Computed values

| Crystal | Space group | Case | Method | Remark | Result |
|---|---|---|---|---|---|
| anatase TiO2 with 2 Mg for Ti and 4 Sb for Ti in 12 formula units | - | lowest arrangement found, stress-free, space group P-1, the ideal anatase cell's axes a ≤ b | DFT-PBEsol | the same calculation in PBEsol on the r2SCAN+rVV10 structure missed its lab check | optical permittivity along a 4.87; optical permittivity along b 4.94; optical permittivity along c 4.88 |
| gas-phase formation of MoO(NH2)3Cl and HCl from MoO(NH2)2Cl2 and NH3 by protonolysis | - | - | ωB97X-D3(BJ) | - | Mo-N distance (new bond in the first product) 1.92 Å; Mo-N Mayer bond order (new bond in the first product) 1.17; Hirshfeld charge on the Mo in the first product 0.90 e; H-Cl distance (new bond in the second product) 1.28 Å; H-Cl Mayer bond order (new bond in the second product) 0.99 |
| clean Ru(0001) surface | - | band of the Ru-O stretch of O bonded to C and Ru (2 modes per cell) at the reacting site before the step W(CO)5* → W(CO)4* + CO* (earlier: W(CO)6 dissociates at its bond to CO), 1.0 nm² supercell | r2SCAN+rVV10 | such values missed their lab check in r2SCAN+rVV10 | harmonic wavenumber of the band's lowest mode 307 cm-1; harmonic wavenumber of the band's highest mode 325 cm-1 |
| amorphous In-Ga-Zn-O (In:Ga:Zn = 2:1:3) | - | Zn atom (bonded to 4 O at 1.85 to 2.09 Å), defect-free quenched configuration #5 | DFT-r2SCAN | such values missed their lab check; a learned potential made the glass | quadrupole coupling C_Q of ⁶⁷Zn -31.7 MHz; field-gradient asymmetry η 0.17 |
| ferroelectric Pca2_1 Hf0.5Zr0.5O2(001) film sandwiched between W(110) electrodes under short-circuit conditions | - | 8 cation planes thick, ordered alloy, bcc W strained to fit the film, abrupt single-domain model, polarization counted from cubic fluorite, with 1/2 O removed for each outermost cation at its top interface, at the top electrode | PBEsol on r2SCAN+rVV10 geometries | the same calculation in r2SCAN+rVV10 missed its lab check; includes any change in the interface's bonding | change in the electron barrier on polarization switching (pointing away from the electrode minus toward it) 0.34 eV |
| rutile SnO2 | P42/mnm | Mn on Sn's site, net spin 4 μB at charge +1 and 3 μB at charge 0 | HISS + one-dimensional multiphonon theory with HSE06 coupling | near or past the s-wave limit, so it only shows fast capture; such values missed their lab check badly, and real capture can be far faster | direct multiphonon capture cross-section at 300 K (hole capture at charge 0) 5.8e-14 cm² |
| fluorine-terminated m-ZrO2(-111) with a F surface density of 18.0 nm⁻² | - | ligand transfer F* + In(CH3)3 → CH3* + InF(CH3)2, which hands CH3 to a top Zr atom (originally bonded to 5 F and 3 O), surface unit cell of 1.33 nm² | r2SCAN+rVV10 | the starting site has a lower form; the surface is metastable, as it has a lower form | Bader charge of the reacting Zr atom at the transition state 2.73 e; Bader charge of the reacting F atom at the transition state -0.73 e; Bader charge of the reacting In atom at the transition state 1.36 e; Bader charge of the reacting C atom at the transition state -0.51 e |
| HfO2/SiO2 on a (001)-oriented silicon substrate | - | Hf atom (bonded to 5 O at 1.98 to 2.29 Å; 2.1 Å from the defect's centre; 1.2 Å into the amorphous HfO2 from the SiO2/HfO2 interface nearest the channel's upper face) at an O vacancy (charge 0; 2.7 Å into the amorphous HfO2 from the SiO2/HfO2 interface nearest the channel's upper face) in a stack | PBEsol ΔSCF on HSE06 geometries | atoms' shifts narrowly missed their lab check; one small model of the interface; a final state kept from drawing electrons into an empty level; the frozen core made Hf's shifts 21% too large in test molecules | core-level Hf 4f binding-energy shift (relative to the mean line inside the amorphous HfO2 without the defect) -0.66 eV; initial-state part of the Hf 4f shift (relative to the mean line inside the amorphous HfO2 without the defect) -0.39 eV; final-state (screening) part of the Hf 4f shift (relative to the mean line inside the amorphous HfO2 without the defect) -0.27 eV |
| NiAl | Pm-3m | randomly placed Ar atoms on Al sites, 6.1 per 100 lattice sites, or 12% of the Al sites | DFT-PBEsol | the lattice partly rebuilt itself on relaxing; a cell changed shape, which a film might not allow | root-mean-square displacement of the atoms from their lattice sites 0.78 Å; largest principal strain against the perfect crystal at equal volume (in any cell, uncertain by up to 2 points) 11.5 % |
| Ti-doped 4H-SiC (P6₃mc, 1.56% of Si sites substituted, 7.6×10²⁰ cm⁻³) | - | periodically repeated neutral dopants, k site coordinated by 4 C, r2SCAN lattice constants of the pristine host, site symmetry 3m, no SOC | TASK on r2SCAN geometries | not checked against measurements; another form is close in energy, and other methods may prefer it | shift of the valence band edge on doping (aligned at the host's cores) -0.047 eV; spectral weight kept by the valence band edge 97 %; share of the valence band edge on Ti 0.8 %; shift of the conduction band edge on doping (aligned at the host's cores) -0.057 eV; spectral weight kept by the conduction band edge 84 %; share of the conduction band edge on Ti 15 % |
| hydroxylated monoclinic HfO2(-111), with 2.3 terminal OH and 2.3 bridging OH per nm² | - | band of the antisymmetric C-H stretch of CH3 bonded to Al (2 modes per cell) at the reacting site after the step O-H* + AlMe3 → O-AlMe2* + CH4, 1.3 nm² cell | rev-vdW-DF2 | the product may have lower forms | mean length of the stretching bonds 1.105 Å |
| Si | - | defect pair of a substitutional Sb impurity and a substitutional C impurity, spin-polarized, total moment 1 μB at charge state 0 and 0 μB at charge state -1 | DFT-HSE06 | from an extrapolated curve; such barriers missed their lab check, and real ones can be far lower | classical capture barrier from the configuration-coordinate curves (hole capture at charge -1) 1.47 eV |